DFT results

Task: estimate the r2SCAN ΔSCF on r2SCAN+rVV10 geometries result for an F atom (bonded to B; F-B 1.37 Å; one of 2 alike) of intact adsorbed BF3 on α-cristobalite SiO2(101) with 4.9 single silanols per nm² (coverage 0.61 per nm²) (remark: its lab check passed, but had no case like this).
Answer: core-level F 1s binding energy (from the vacuum level of the adsorbate-free surface, calibrated to one measured line) 692.33 eV

Task: estimate the r2SCAN+rVV10 result for rutile TiO2 with 2 Al for Ti and 1 O vacancy in 8 formula units (lowest arrangement found, (110) film clamped to the lattice of RuO2, space group Cm, the ideal rutile cell's axes a ≤ b) (remark: not checked against measurements; the cell is polar, so this may be a frozen ferroelectric's response; undoped rutile TiO2 comes out much too soft; includes local shifts around the defects).
Answer: ionic polarization from formal charges 17.8 μC/cm²

Task: estimate the r2SCAN+rVV10 result for B2H6/m-HfO2(-111) (clean surface) (adsorbed as the whole molecule, 0.76 per square nanometre) (remark: at best metastable, as a reacted form is lower in r2SCAN+rVV10).
Answer: net Bader charge on the adsorbate 0.01 e and vacuum level shift on adsorption -0.27 eV

Q: What does transition-state theory on rev-vdW-DF2//r2SCAN+rVV10 give for the reaction RuO4 → RuO3* + O* at a full inhibitor layer of acetic acid (bound by AcOH → C2H3O2* + ½ H2; 6.7 per nm²), less one molecule per cell, on bare Cu(111) (1.48 nm² cell, gas at 10 Pa) (remark: not checked against measurements; the inhibitors move aside, over an unknown barrier; the product can fall back, so it assumes a further step that takes 1 s; with estimated vibrations)?
A: The log10 of the net rate per site in s⁻¹, ignoring competing reactions (150 °C) is -12.8, the log10 of the net rate per site in s⁻¹, ignoring competing reactions (250 °C) is -10.2 and the log10 of the net rate per site in s⁻¹, ignoring competing reactions (350 °C) is -9.0.

Task: estimate the r2SCAN+rVV10 result for polar orthorhombic (Pca21) Hf0.5Zr0.5O2 with Lu on 12.5% of the cation sites and Nb on 12.5% of the cation sites (stress-free, one quasi-random Hf12Zr12Lu4Nb4O64 cell, uniform polarization reversal through the tetragonal structure) (remark: not checked against measurements).
Answer: switching barrier 44.2 meV per formula unit, energy of the reversed state relative to the start, with the dopants left in place -2.9 meV per formula unit and spontaneous polarization (half the charge switched along c) 54.2 μC/cm²

Task: estimate the B3LYP-D4/C-PCM result for the first intermediate in the aqueous cleavage of the B-O bond of B(OH)2-OSi(OH)3 (a cluster model of borosilicate glass) by H2F3⁻ (3 further explicit waters, etchant at 1 mol/L, associative path; at this point: adduct).
Answer: B-O distance (bond to the leaving group) 1.447 Å, B-F distance (new bond) 1.445 Å and angle between the new bond and the bond to the leaving group 110 degrees

Q: What does r2SCAN give for an O atom (bonded to 1 In and 2 Zn; 3.40 Å from the defect) at an O vacancy (charge 0; the missing O was bonded to 2 In and 1 Zn; nearest metals Zn at 1.7 Å, In at 1.8 Å, In at 2.2 Å, Zn at 2.7 Å and Zn at 3.1 Å) in amorphous InGaZnO4 (remark: not checked against measurements; a learned potential made the glass; with the core hole its sign may differ)?
A: The initial-state O 1s binding-energy shift (relative to its element's mean in the defect-free film) is -0.60 eV and the initial-state O 1s binding-energy shift (relative to the same atom without the defect) is -0.04 eV.

Task: estimate the r2SCAN+rVV10 result for the reaction In* + 3 F* + 3 SiBr4(g) → In vacancy + InBr3(g) + 3 SiFBr3(g) at a top In atom (originally bonded to 6 F) on InF3 surface with (01-12) orientation (1.17 nm² surface cell) (remark: this method missed its lab check on which materials etch).
Answer: overall reaction energy per atom removed 0.93 eV

Q: What does PBEsol on r2SCAN geometries give for Pt diffusion by exchange with a vacancy in tetragonal tungsten disilicide (space group I4/mmm, #139) (substitutional on the W site, paired with V_W) (remark: not checked against measurements; an upper bound; activation energies built on it missed their lab check)?
A: The migration barrier (within the (001) plane) is 6.64 eV, the upper bound on the migration barrier (in all three dimensions) is 7.60 eV and the top of the highest hop in which the guest moves (above the lowest guest-vacancy pair) is 3.05 eV.

Q: What does HSE06 + one-dimensional multiphonon theory give for the point defect B_i in 4H-silicon carbide (net spin moment: 1 μB for charge +2, 0 μB for charge +1) (remark: other routes probably dominate; such values missed their lab check badly, and real capture can be far faster)?
A: The direct multiphonon capture cross-section at 300 K (hole capture at charge +1) is 1.5e-22 cm², the direct multiphonon capture cross-section at 150 K (hole capture at charge +1) is 1.8e-23 cm², the direct multiphonon capture cross-section at 450 K (hole capture at charge +1) is 5.7e-22 cm², the direct multiphonon capture coefficient at 300 K (hole capture at charge +1) is 1.4e-15 cm³/s and the activation energy of the capture cross-section near 300 K (hole capture at charge +1) is 0.08 eV.

Task: estimate the HSE06 result for F on O's site in amorphous In-Ga-Zn oxide (In:Ga:Zn = 3:1:1) (at an O site originally bonded to In at 2.10 Å, In at 2.18 Å, In at 2.23 Å, In at 2.40 Å) (remark: a learned potential made the glass; not checked against measurements; one site in one model).
Answer: reaction energy of filling the O vacancy (negative if favourable) (from ½F2, charge 0 when empty and +1 when filled, Fermi level at the conduction band minimum) -4.61 eV and reaction energy of filling the O vacancy (negative if favourable) (from ½F2, charge +2 when empty and +1 when filled, Fermi level at the conduction band minimum) -4.14 eV

Q: What does PBE0-D3(BJ)//ωB97X-D3(BJ) give for the gas-phase dissociative electron attachment e⁻ + BCl2(OMe) → BCl(OMe) + Cl⁻ (remark: not checked against measurements)?
A: The thermochemical threshold energy at 0 K is 1.55 eV.

Task: estimate the HSE06 ΔSCF on r2SCAN geometries result for an O atom (neighbours Ga at 1.85 Å (which has 5 O), In at 2.03 Å (4 O), In at 2.14 Å (6 O)) in amorphous In-Ga-Zn oxide (In:Ga:Zn = 4:1:1) (defect-free, quenched sample 2) (remark: not checked against measurements; a learned potential made the glass).
Answer: core-level O 1s binding-energy shift (relative to its element's mean in the defect-free film) 0.05 eV

Q: What does a collision-limit estimate on ωB97M-V//PBE0-D3(BJ) give for the gas-phase reaction IrCp(cod) → IrCp + cod (cod: 1,5-cyclooctadiene) (remark: not checked against measurements)?
A: The log10 of an upper bound on the high-pressure rate constant in s⁻¹ (200 °C) is -32.9, the log10 of an upper bound on the high-pressure rate constant in s⁻¹ (300 °C) is -23.6 and the log10 of an upper bound on the high-pressure rate constant in s⁻¹ (400 °C) is -17.0.

Task: estimate the r2SCAN result for an O atom (bonded to 2 Ga and 2 Zn; 2.70 Å from the defect) at an O vacancy holding two H (charge +2; as one H on metal and a hydroxyl; the missing O was bonded to 2 Ga and 1 Zn; nearest metals Ga at 1.8 Å, Zn at 1.9 Å, Ga at 2.0 Å, Ga at 3.2 Å and Ga at 3.4 Å) in amorphous In-Ga-Zn oxide (In:Ga:Zn = 1:1:4) (remark: not checked against measurements; a learned potential made the glass; without the cell's charged background, about 0.2 eV higher per unit of positive charge; with the core hole its sign may differ).
Answer: initial-state O 1s binding-energy shift (relative to its element's mean in the defect-free film) 0.72 eV and initial-state O 1s binding-energy shift (relative to the same atom without the defect) 0.27 eV

Task: estimate the ωB97M-V//ωB97X-D3(BJ) result for gaseous IrO2H2⁻ (triplet, anion of: dihydridodioxoiridium) (remark: a ground state's spin is unsure).
Answer: electronic energy of the singlet relative to the triplet 0.09 eV